Calculated properties

Compound; Space group; System; Functional; Result
HfZrTiAlN; Pmma, No. 51; 2 + 2 superlattice; DFT-PBEsol; V/N 15.7 Å³/atom
Gd2Ir3Rh3C2; R-3m; 1 + 1 superlattice; PET-OMat-S (machine-learned potential); "Voigt–Reuss–Hill shear modulus 80.77 GPa; Hill Young's modulus E_H 214.7 GPa; isotropic Poisson ratio (VRH) 0.329; polycrystalline P-wave velocity 4.811 km/s; transverse sound velocity v_t of the polycrystalline aggregate 2.429 km/s; Debye temperature Θ_D from the average sound velocity 329.9 K"